formula	symmetry	case	functional	remark	result	observed
Mg4STe3	Pmn21	-	GGA-PBEsol	-	calculated energy gap 2.37 eV	-
monoclinic S3 Se3 Sn4	P2/m	-	r²SCAN	-	calculated energy gap 0.00 eV	-
tetragonal Pb1 S2 Sn1	P4/mmm	-	optB88-vdW	-	calculated energy gap 0.00 eV	Pb1 S2 Sn1 (Pnma): optical gap 1.05 eV
Al3PAsSb	P3m1	-	r²SCAN	-	heat of formation -0.49 eV/atom	-
trigonal Ba3 Hf1 O9 Zr2	P-3m1	-	optB88-vdW	-	average electron effective mass 0.51 mₑ	-
orthorhombic C1 Mg1 Sc1 Sn1 Ti1	Pmmm	-	PBEsol+DMFT	-	calculated energy gap 0.00 eV	-
orthorhombic Ba1 Cd2 S3	Immm	on the lattice of BaSr2S3	LDA	-	calculated lowest direct band-gap energy E_dir 0.341 eV	-
Ce4Mn4SiGe3	I4mm	at 5 GPa	MACE-MPA-0 (machine-learned potential)	without LO-TO splitting	highest optical phonon frequency at Γ 331 cm⁻¹	-
trigonal Cu1 I1 O6 Sr1	P312	-0.75% uniaxial strain along [1-100]	PBEsol+SOC	-	largest atomic spin magnetic moment 0.876 Bohr magnetons; maximum magnitude of the site-projected orbital moment 0.074 Bohr magnetons	-
tetragonal Al1 Ir2 Mo1	P4/mmm	on the lattice of MoNi2Al	HSE	without LO-TO splitting	highest optical phonon frequency at Γ 473 cm⁻¹	-
Ag2CuAuGa8	I4/mmm	-	PET-OMAD-S (machine-learned potential)	-	shear modulus (VRH average) 13.33 GPa; Hill-averaged Young's modulus 37.79 GPa; highest phonon frequency at q = 0 for the cell used in the calculation 209.4 cm⁻¹; AgCuGa4–AgAuGa4 mixing energy (P4/mmm endmembers as reference) -0.295 meV/atom; Voigt-Reuss-Hill Poisson ratio ν_VRH 0.418; polycrystalline longitudinal sound velocity 3.450 km/s	-
SnGe2S5Te	P1	-	r²SCAN+D3(BJ)	-	D_calc 4.523 g/cm³; average nearest-neighbour interatomic distance 2.463 angstrom; cell length a 6.174 angstrom; lattice parameter b 6.199 angstrom; c-axis lattice parameter 7.018 angstrom; average of the 5 shortest interatomic distances from the Ge site 2.438 angstrom	-
tetragonal Al2 Co3 Si1	P4/mmm	-	GGA-PBEsol	-	calculated energy gap 0.00 eV	-
trigonal As2 Mg2 Zn1	P3m1	-	SCAN	-	V/N 19.9 Å³ per atom	-
orthorhombic Ge1 O2 Sr1	Pmmn	-	GGA-PBEsol	-	bulk modulus K 40 GPa	-
trigonal Al1 Sn1 Te3	P-31m	-	HSE	-	calculated energy gap 1.05 eV	-
tetragonal silicon monophosphide (SiP)	I4mm	-	mBEEF	-	N(E) within ~0.2 eV of E_F 0.178 states/eV per atom; mean Fermi velocity ⟨v_F⟩ 15.36 10⁵ m/s	-
hexagonal lithium aluminum disulfide (LiAlS2)	P63/mmc	-	GGA-PBEsol	-	average electron effective mass 0.50 mₑ	-
trigonal Ag2 La1 Sn2 Sr1	P-3m1	-	SevenNet-l3i5 (machine-learned potential)	without LO-TO splitting	highest optical phonon frequency at Γ 139 cm⁻¹	-
rhombohedral Ga1 N2 Sb1	R3m	-	GGA-PBEsol	-	N(E) within ~0.2 eV of E_F 0.264 states/eV per atom	-
orthorhombic Al2 B1 N3	Cmc21	-	GGA-PBEsol	-	bulk modulus K 247 GPa	-
Pt2Mo-type VNi2	-	+3% uniaxial strain along [001]	HSE12s	-	lowest optical-branch frequency at the BZ center (negative for an imaginary mode) 183.1 cm⁻¹	-
Mo3Ir	Pm-3n	-	r²SCAN-L	-	N(E) within ~0.4 eV of E_F 1.149 states/eV per atom	-
monoclinic As1 Bi2 Cd3 Sb3 Sn3	Cm	-	PET-OMAD-S (machine-learned potential)	-	V/N 34.0 Å³ per atom	-